Calculated properties

## sodium monophosphide, (001)-cut slab, ~10 Å thick, outermost Na replaced by Cs
DFT (PBEsol) results
ionization potential: 1.35 eV

## tellurium (0 1 0) surface (P2₁2₁2₁), 8.5 Å thin film
WC results
ionization potential: 4.61 eV
expt.: Te (P3121): ionisation energy 4.9 eV (photoemission threshold)

## indium phosphide, (100)-cut slab, ~14 Å thick, outermost P replaced by Sb
r2SCAN meta-GGA results
ionization potential: 4.30 eV

## anticotunnite cesium sulfide (1 1 0) surface, 13.5 Å thin film
DFT-LDA results
ionization potential: 2.76 eV

## B2 C1 S1 (1 1 0) surface (I4̄2d), 10.2 Å thin film
DFT-LDA results
ionization potential: 5.40 eV

## Sr4O3F2 (C2/m), (010) surface, 7.2 Å film
r2SCAN meta-GGA results
ionization potential: 3.59 eV

## calcium iodide, free-standing 2D crystal
TM results
ionization potential: 6.84 eV

## ordered CdS₀.₂Se₀.₈ (1 0 0) surface (I4̄m2), 8.5 Å thin film
DFT (PBEsol) results
ionization potential: 5.73 eV

## Au1 Cl2 K1 (1 0 0) surface (C2/m), 12.2 Å thin film
DFT (PBEsol) results
ionization potential: 6.29 eV

## Ca1 Ge2 In2 (112̄0) surface (P3̄m1), 4.4 Å thin film
r2SCAN meta-GGA results
ionization potential: 4.45 eV

## YSc4AlN6 (C2/m), (100) surface, 14.2 Å film
HISS results
ionization potential: 3.83 eV

## Br1 Cu1 O2 Sr2 (112̄0) surface (R3̄m), 4.0 Å thin film
HSEsol results
ionization potential: 4.40 eV